According to PBEsol, wurtzite AlN with Ca on 16.7% of the cation sites and Si on 16.7% of the cation sites ((0001) film at +2% biaxial strain, one quasi-random Al32Ca8Si8N48 cell) (remark: the same calculation in r2SCAN+rVV10 missed its lab check) has an electronic dielectric constant in the basal plane of 4.96 and an optical dielectric constant along the c-axis of 5.05. According to r²SCAN-D4//ωB97X-D3(BJ), the reaction HfCl4(AsH3)(g) + e⁻ → HfCl3(AsH3)⁺(g) + Cl(g) + 2e⁻ (remark: not checked against measurements) has a thermochemical threshold at 0 K of 11.25 eV. According to r²SCAN on r²SCAN+rVV10 geometries, Zn in place of Al at the 180° domain wall on (10-10) in wurtzite AlN (the zigzag inversion boundary IDB*, charge -1, one defect per 93 Å² of wall, wall moving held flat) (remark: not checked against measurements; uncorrected for its images' field, which can attract the wall) has an easier-direction activation barrier for a domain-wall step across the defect of 3.029 eV, an energy barrier for the domain wall to step through the defect in the harder direction of 3.256 eV, an overall migration barrier of the domain wall past the defect in the easier direction of 3.256 eV and a highest overall energy barrier for domain-wall motion past the defect in the harder direction of 3.258 eV. According to PBEsol (partly with r²SCAN force constants) + T-matrix and Boltzmann transport, interstitial Na in alpha-Al2O3 (R-3c) (charge +1, no free-carrier scattering, 1e20 defects/cm³, 300 K, relaxation-time approximation) (remark: the same calculation in r2SCAN missed its lab check on dopants that give free carriers; the defect's scattering is probably a little low) has a phonon frequency f_50 at 50% of the accumulated κ_ph of 4.3 THz and a cutoff phonon mean free path for 50% accumulation of κ_lat of 61 nm. According to HSE06-D3(BJ)//r²SCAN+rVV10, the etch step (*O)SiF3 + H2O(g) → *OH + SiF3(OH)(g) (H2O breaking the last Si-O back bond) on α-cristobalite SiO2(101) with 4.9 single silanols per nm² (1.63 nm² cell) has a vacuum-referenced energy of the slab's lowest unoccupied state after reaction and desorption of any volatile product of -1.38 eV. According to transition-state theory on rev-vdW-DF2//r²SCAN+rVV10, the reaction CoCp2 → Co(C5H5)* + C5H5* (CoCp2 = bis(cyclopentadienyl)cobalt) on pristine Ru(0001) (lateral cell area 1.01 nm², under 10 Pa of gas) (remark: this method missed its lab check on sticking probabilities; a higher saddle may lie on the way; an unconfirmed saddle; with estimated vibrations) has a log10 of the first-order rate constant for reaction of the adsorbed species, in s⁻¹, at 250 °C of 5.8. At the r2SCAN level, an O atom (bonded to 2 In and 2 Zn; 3.56 Å from the defect) at an O vacancy (charge +2; the missing O was bonded to 1 In, 1 Ga and 1 Zn; nearest metals In at 2.2 Å, Zn at 2.2 Å, Ga at 2.8 Å, Zn at 3.1 Å and In at 3.5 Å) in InGaZnO4 in a low-density amorphous state at 5.24 g/cm³ (remark: such values missed their lab check; a learned potential made the glass; includes a lasting rearrangement of the glass) shows a NQCC C_Q for ¹⁷O of -3.21 MHz and an EFG asymmetry parameter η of 0.72. According to HSE06 + Boltzmann transport with a constant mean free path, Lu2Zn17 (R-3m) (r2SCAN structure) (remark: the same calculation in r2SCAN missed its lab check; the mean Hall coefficient's sign depends on the scattering that is assumed) has a weak-field ordinary Hall coefficient at 295 K with the magnetic field along the a axis of 0.980 ×10⁻¹⁰ m³/C, a normal Hall coefficient at 295 K in a weak magnetic field parallel to c (negative for n-type conduction) of 2.96 ×10⁻¹⁰ m³/C and a low-field ordinary Hall constant at 295 K, averaged over field directions (positive if hole-like) of 1.64 ×10⁻¹⁰ m³/C. At the PBEsol + a wind-force scattering model level, the jump of one solute Re atom into a neighboring Ta vacancy in Ta (Im-3m) (2.86 Å jump with fractional vector 0.5, 0.5, 0.5) (remark: the same calculation in r2SCAN missed its lab check; its sign is often wrong in transition metals) shows a K (= Z*_w·ρ, j ∥ jump direction, negative along the electron flow) of 104 μΩ·cm. At the transition-state theory on ωB97M-V//r²SCAN+rVV10 level, the reaction Ru(tmm)(CO)3 → Ru(tmm)(CO)2* + CO (Ru(tmm)(CO)3 = tricarbonyl(trimethylenemethane)ruthenium) at a full inhibitor layer of trichloro(propyl)silane (bound by Si(nPr)Cl3 + H* → SiC3H7Cl2* + HCl; 2.6 per nm²), less one molecule per cell, on amorphous Si3N4, surface groups: 4.3 NH2/nm² + 4.3 NH/nm² (lateral cell area 1.16 nm², under 10 Pa of gas) (remark: not checked against measurements; an unconfirmed saddle; its edge-sharing tetrahedra may be unusually reactive; one patch of a glass that a learned potential made; the slab has a lower form; with estimated vibrations) shows a log10 of the net turnover frequency in s⁻¹ at 150 °C, neglecting competing reactions of -16.0, a log10 of the net turnover frequency in s⁻¹ at 250 °C, neglecting competing reactions of -13.0 and a log10 of the net turnover frequency in s⁻¹ at 350 °C, neglecting competing reactions of -10.9. At the r2SCAN level, an O-site vacancy next to the H interstitial in tetragonal rutile stannic oxide (charge +1, C2v symmetry, local vibrational mode: the 3rd highest of 3) (remark: the H fills the vacancy; may lie within the host's longitudinal optical band) shows a mode kinetic energy fraction on the defect H of 0.94 and an angle between the c axis and the displacement of the defect H atom of 90 °. According to r²SCAN+rVV10, the reaction Mo(CO)6 → Mo(CO)5* + CO* (with further changes of bonds) on bare C54-phase TiSi2(001) (A = 1.57 nm² per cell) (remark: other bonds change too; the slab has a lower form) has a net Bader charge of the reacting Ti atom at the TS of 1.28 e, a net Bader charge of the reacting Si atom at the TS of 0.56 e, a net Bader charge of the reacting Mo atom at the TS of 1.23 e and a net Bader charge of the reacting C atom at the TS of 0.58 e.